{"formula": "tetragonal Ni2 Sn1 Tb2", "sg": "P4/mbm", "xc": "r²SCAN", "DOS at the Fermi level (SOC included) [per eV per atom]": 0.55}
{"formula": "Y2SnTe", "sg": "R-3m", "xc": "r²SCAN+rVV10", "DOS at the Fermi level (SOC included) [per eV per atom]": 0.16}
{"formula": "cubic Pt1 Rh1 Y2", "sg": "Fm-3m", "xc": "r²SCAN", "DOS at the Fermi level (SOC included) [per eV per atom]": 0.46, "cohesive energy per atom with spin-orbit coupling (SOC) [eV per atom]": 5.69}
{"formula": "orthorhombic Pd5 Te1", "sg": "Cmmm", "xc": "r²SCAN", "DOS at the Fermi level (SOC included) [per eV per atom]": 0.62}